Simulation summary

Within r2SCAN, CsAgF3 (space group I4/mcm) is found to have a root-mean-square displacement of cesium along the c axis at 298 K of 0.122 Å, a r.m.s. amplitude of thermal vibration of Cs transverse to the c-axis at T = 298 K of 0.128 Å, a root-mean-square displacement of silver along the c axis at 298 K of 0.085 Å, a r.m.s. amplitude of thermal vibration of Ag transverse to the c-axis at T = 298 K of 0.100 Å, a root-mean-square displacement of fluorine along the c axis at 298 K of 0.132 Å and a r.m.s. amplitude of thermal vibration of F transverse to the c-axis at T = 298 K of 0.139 Å.

monoclinic F5InMg (space group C2/c) was studied in r2SCAN, where its F a-axis RMS displacement at 298 K equals 0.120 Å, its u_rms(F) along b at 298 K equals 0.120 Å and its root-mean-square displacement of fluorine along the c axis at 298 K equals 0.125 Å.

Within r2SCAN, orthorhombic B2O8Si2Sr (space group Pnma) is found to have a B a-axis RMS displacement at 298 K of 0.069 Å, a u_rms(B) along b at 298 K of 0.068 Å, a root-mean-square displacement of boron along the c axis at 298 K of 0.068 Å, an O a-axis RMS displacement at 298 K of 0.084 Å, a u_rms(O) along b at 298 K of 0.082 Å and a root-mean-square displacement of oxygen along the c axis at 298 K of 0.084 Å.

Within r2SCAN, rhombohedral ordered Mg0.5Cd0.5S (space group R3m) is found to have a root-mean-square displacement of magnesium along the c axis at 298 K of 0.118 Å, a r.m.s. amplitude of thermal vibration of Mg transverse to the c-axis at T = 298 K of 0.118 Å, a root-mean-square displacement of cadmium along the c axis at 298 K of 0.127 Å, a r.m.s. amplitude of thermal vibration of Cd transverse to the c-axis at T = 298 K of 0.131 Å, a root-mean-square displacement of sulfur along the c axis at 298 K of 0.113 Å and a r.m.s. amplitude of thermal vibration of S transverse to the c-axis at T = 298 K of 0.115 Å.

triclinic Ba2N3W (space group P-1) was studied in r2SCAN, where its N a-axis RMS displacement at 298 K equals 0.119 Å, its u_rms(N) along b at 298 K equals 0.109 Å and its root-mean-square displacement of nitrogen along the c axis at 298 K equals 0.105 Å.

Within r²SCAN+rVV10, trigonal molybdenum sulfide selenide (MoSeS) (space group P-3m1) is found to have a root-mean-square displacement of molybdenum along the c axis at 298 K of 0.083 Å, a r.m.s. amplitude of thermal vibration of Mo transverse to the c-axis at T = 298 K of 0.061 Å, a root-mean-square displacement of selenium along the c axis at 298 K of 0.086 Å, a r.m.s. amplitude of thermal vibration of Se transverse to the c-axis at T = 298 K of 0.074 Å, a root-mean-square displacement of sulfur along the c axis at 298 K of 0.086 Å and a r.m.s. amplitude of thermal vibration of S transverse to the c-axis at T = 298 K of 0.075 Å.

Within r2SCAN, orthorhombic CuS4YZr (space group Imma) is found to have a Zr a-axis RMS displacement at 298 K of 0.084 Å, a u_rms(Zr) along b at 298 K of 0.096 Å, a root-mean-square displacement of zirconium along the c axis at 298 K of 0.084 Å, a S a-axis RMS displacement at 298 K of 0.087 Å, a u_rms(S) along b at 298 K of 0.092 Å and a root-mean-square displacement of sulfur along the c axis at 298 K of 0.089 Å.

Within r²SCAN+rVV10, Cu2HgSnTeSe3 (space group Cm) is found to have a Sn a-axis RMS displacement at 298 K of 0.112 Å, a u_rms(Sn) along b at 298 K of 0.116 Å, a root-mean-square displacement of tin along the c axis at 298 K of 0.109 Å, a Te a-axis RMS displacement at 298 K of 0.114 Å, a u_rms(Te) along b at 298 K of 0.124 Å and a root-mean-square displacement of tellurium along the c axis at 298 K of 0.121 Å.

Within r2SCAN, monoclinic NaP2 (space group C2/m) is found to have a Na a-axis RMS displacement at 298 K of 0.152 Å, a u_rms(Na) along b at 298 K of 0.159 Å, a root-mean-square displacement of sodium along the c axis at 298 K of 0.172 Å, a P a-axis RMS displacement at 298 K of 0.113 Å, a u_rms(P) along b at 298 K of 0.094 Å and a root-mean-square displacement of phosphorus along the c axis at 298 K of 0.136 Å.

Within r2SCAN, orthorhombic CuHoS2 (space group Pnma) is found to have a S a-axis RMS displacement at 298 K of 0.093 Å, a u_rms(S) along b at 298 K of 0.089 Å and a root-mean-square displacement of sulfur along the c axis at 298 K of 0.093 Å.

RbAgZrSeS2 (space group P21/m) was studied in r²SCAN+rVV10, where its Zr a-axis RMS displacement at 298 K equals 0.106 Å, its u_rms(Zr) along b at 298 K equals 0.083 Å, its root-mean-square displacement of zirconium along the c axis at 298 K equals 0.100 Å, its Se a-axis RMS displacement at 298 K equals 0.123 Å, its u_rms(Se) along b at 298 K equals 0.109 Å and its root-mean-square displacement of selenium along the c axis at 298 K equals 0.101 Å.

tetragonal FePdSb2Ti2 (space group I-42d) was studied in r2SCAN, where its root-mean-square displacement of titanium along the c axis at 298 K equals 0.072 Å, its r.m.s. amplitude of thermal vibration of Ti transverse to the c-axis at T = 298 K equals 0.072 Å, its root-mean-square displacement of iron along the c axis at 298 K equals 0.067 Å, its r.m.s. amplitude of thermal vibration of Fe transverse to the c-axis at T = 298 K equals 0.068 Å, its root-mean-square displacement of palladium along the c axis at 298 K equals 0.069 Å and its r.m.s. amplitude of thermal vibration of Pd transverse to the c-axis at T = 298 K equals 0.068 Å.